Computed values

Crystal & Space group & Theory & Remark & Magnetic moment per atom [μB/atom] \\
\hline
monoclinic C1 Co1 Mg1 & P2/m & r²SCAN & the magnetic order is undecided & 0.6 \\
orthorhombic Fe3 O8 Ti2 & Cmc21 & r2SCAN+U & the magnetic order is undecided & 0.0 \\
W2MnB4 & Immm & r²SCAN & - & 0.0 \\
rhombohedral O2 Zr3 & R-3m & r²SCAN & - & 0.0 \\